Computed values

Formula, Space group, Case, Theory, Electron affinity (EA) [eV]
PbSnTe2, P4/mmm, "(1 1 0) surface, film 9.6 angstroms in thickness", SCAN, 3.84
ordered Ga1.5Al0.5S3, Cm, "(0 1 0) surface, film 3.7 angstroms in thickness", PBE+D3, 4.07